[DFT (PBE)] cesium thallium bismuth bromide (Cs₂TlBiBr₆) (#225), +1.5% biaxial strain parallel to (001), zero out-of-plane strain: average nearest-neighbor distance = 3.199 Å, shortest Cs–neighbor distance in the first coordination shell = 4.309 Å, maximum first-shell bond length around cesium = 4.340 Å
[DFT (PBEsol)] MnFeCo (I4mm), -3% uniaxial strain along [110], other dimensions held (remark: doubtful): average nearest-neighbor distance = 2.388 Å, shortest Co–neighbor distance in the first coordination shell = 2.388 Å, maximum first-shell bond length around cobalt = 2.453 Å
[DFT (PBE)] NbSe2, sheet: average nearest-neighbor distance = 2.612 Å, out-of-plane distance between the outermost atoms = 3.341 Å, lattice parameter along the a axis = 3.479 Å, avg. NN distance at the Nb site (6 neighbors) = 2.612 Å
[DFT (PBEsol)] GaScB₂N₄ (#8), in the GaAlB₂N₄ lattice: average nearest-neighbor distance = 1.646 Å, avg. NN distance at the Sc site (4 neighbors) = 1.938 Å